amorphous SiO2 with 4.1 OH per nm², C atom (in a molecule with no bond to the surface; bonded to 3 H and C) of intact adsorbed butanal, coverage 0.69 per nm² by PBEsol ΔSCF on r2SCAN+rVV10 geometries (remark: not checked against measurements; one small patch, and a learned potential made the glass; the surface is metastable, as it has a lower form; at best metastable, as a reacted form is lower) -> core-level C 1s binding-energy shift (relative to C bonded to 3 H and C in gaseous butanal) -0.93 eV
low-density amorphous structure of InGaZnO₄ at 5.24 grams per cubic centimetre, In atom (bonded to 6 O; to 5 O without the defect; 2.78 Å from the defect) at interstitial H (charge -1; as a hydroxyl; nearest metals Ga at 2.5 Å, In at 2.6 Å, In at 2.8 Å, In at 2.8 Å and In at 3.1 Å) by HSE06 on r2SCAN geometries (remark: such values missed their lab check, which had only other elements; a learned potential made the glass; metals trap two of the electrons, and in HSE06 such forms are almost never as stable as charge +1) -> quadrupole coupling C_Q of ¹¹⁵In 236 MHz
one Re atom on free-standing monolayer 1H-MoS2 with one S vacancy in the upper face by HSE06+rVV10 on r2SCAN+rVV10 geometries (remark: the same calculation in r2SCAN+rVV10 missed its lab check; a lower state that displaces an atom of the sheet isn't counted) -> energy relative to an adatom on the pristine sheet (at its deepest site) -3.38 eV
freestanding (100)-oriented monoclinic HfO₂ (P21/c) thin film with a thickness of 6 cation layers, clean film held at +3% biaxial lattice strain by r2SCAN on r2SCAN+rVV10 geometries (remark: not checked against measurements) -> surface energy (mean of both faces, relative to the equally strained crystal) 1.8 J/m2, energy relative to the bulk monoclinic (P21/c) phase without strain 619.1 meV per cation, energy of the equally strained crystal that it was cut from relative to the bulk monoclinic (P21/c) phase without strain 66.0 meV per cation, magnitude of the difference between its faces' vacuum levels 0.00 eV
half-monolayer (2×1) phase of O in triply coordinated sites on Mo(110), surface Mo atom (bonded to 2 O and 10 Mo, and to O of the adsorbate; 1.1 Å below the adsorbate-free surface's top heavy atom) beside intact adsorbed tricarbonyl(2,3-dimethylbutadiene)ruthenium, at a coverage of 0.89/nm² by PBEsol ΔSCF on r2SCAN+rVV10 geometries (remark: its lab check passed, but had no case like this; at best metastable, as a reacted form is lower) -> core-level Mo 3d5/2 binding energy (from the Fermi level, calibrated to one measured line) 228.29 eV, core-level Mo 3d5/2 binding-energy shift (relative to the substrate's own line) 0.40 eV
XeF₂/Si(110):H, with each top-layer Si bonded to a single H, molecularly adsorbed at 0.80 per nm² by r2SCAN+rVV10 (remark: at best metastable, as a reacted form is lower in r2SCAN+rVV10) -> shortest nonbonded distance from adsorbate Xe to surface H 3.16 Å, largest change in Xe-F bond length on adsorption 0.007 Å
reaction Ru(Cp)* → Ru* + (Cp)* on Ru(10-15) by rev-vdW-DF2 (remark: this method puts whole depositions too far uphill) -> reaction energy (each species adsorbed separately) 0.29 eV
Si₂ON₂ (Cmc2₁), Re_Si defect, μi = μi(pure element) for every species by HSE (remark: a hybrid suits this metal reservoir poorly; not checked against measurements) -> formation energy with Fermi level at valence band top (charge -2) 15.81 eV, formation energy with Fermi level at valence band top (charge -3) 21.38 eV, formation energy with Fermi level at valence band top (charge -4) 27.75 eV